formula  space group  case  method  remark  result  measured
zinc-blende GaAs  F-43m  (110) surface, 8.0 Å film  MACE-MPA-0 (machine-learned potential)  -  γ_surf 0.56 J/m²  surface energy = 0.86 J/m² (zinc-blende, (110) face)
RuPdSi4 (11-20) surface  No. 166  4.0 Å thick  DFT-PBE  -  nearest-neighbor distance averaged over all atoms 2.418 Å; film thickness measured between the outermost atomic centers 2.370 Å; minimum atomic pair distance r_min 2.336 Å  -
CsRbKCrF6  No. 216  -  hybrid DFT (HSE06)  -  computed largest gap near EF 5.985 eV; computed E_gap (HOMO-LUMO) 5.985 eV; maximum spin magnetic moment on a single atom 2.857 Bohr magnetons  -
2H-MoSe2  -  -  rev-vdW-DF2  -  computed largest gap near EF 0.806 eV; computed E_gap (HOMO-LUMO) 0.806 eV  band gap = 1.1 eV (2H, indirect, bulk)
Ta4BC  No. 97  -  DFT-PBEsol  -  N(E) within ~0.4 eV of EF 0.431 states/eV per atom  -
B31 NiSi  -  -  DFT-PBEsol  doubtful: it includes the strain energy of another functional's geometry  ΔEf -0.58 eV per atom  formation enthalpy = -20.5 kcal/mol (298 K, listed as formation energy)
polar orthorhombic HfO2  No. 29  neutral vacant hafnium site, 24 atoms/cell  SCAN  -  computed largest gap near EF 3.476 eV; computed E_gap (HOMO-LUMO) 0.216 eV  undoped HfO2 (phase not stated): band gap = 5.6 eV
tetragonal ZnF2  -  -  DFT-PBEsol  -  cell length a 4.721 Å; c-axis lattice parameter 3.139 Å; D_calc 4.909 g cm⁻³; nearest-neighbor distance averaged over all atoms 2.028 Å; avg. distance from Zn to its 6 NNs 2.039 Å  a = 4.715, c = 3.131 Å, density = 4.95 g/cm³ (298 K)
CoNiSi (110) surface  No. 216  7.6 Å thick  DFT-PBEsol  -  N(E) within ~0.2 eV of EF 1.131 states/eV per atom; spin polarization near the Fermi level -37.48 %; maximum spin magnetic moment on a single atom 0.874 Bohr magnetons  -
hexagonal WSi2 (11-20) surface  -  9.9 Å thick  DFT (LDA)  -  work function Φ 4.79 eV  WSi2 (I4/mmm): work function = 4.62 eV
Hf4CN (010) surface  No. 65  7.6 Å thick  DFT-PBE  -  nearest-neighbor distance averaged over all atoms 2.230 Å; film thickness measured between the outermost atomic centers 6.656 Å; minimum atomic pair distance r_min 2.195 Å  -
rutile IrO2  -  neutral vacant iridium site, 24 atoms/cell  DFT (r2SCAN)  -  mean outward NN displacement Δr around the defect 0.101 Å; maximum atomic displacement in the host lattice 0.140 Å  -